[AM05] Zr3NbSi4C8 (Pm), P substituting for C (site 1 of 8), substituted fraction x = 1/16 (remark: doubtful: it includes the strain energy of another functional's geometry): substitution energy = 0.8 eV
[DFT-HSE06] magnesium vanadium oxide (MgVO3) (Cmcm), (010)-oriented surface, t_film = 15.2 Å: electron affinity χ = 3.1 eV